Computed values

DFT (r2SCAN) predicts that a Hf₄GeC₂P(112̄0) slab in P6̄m2 (8.3 Å slab) has a density of states N(E) averaged over approximately E_F ± 0.2 eV of 0.330 states/eV per atom.
DFT (PBEsol) predicts that a neutral Ga-site vacancy (V_Ga) in Ga₂S₂Se in I4₁md (40-atom supercell, elemental reference states) has an energy of formation of 3.34 eV.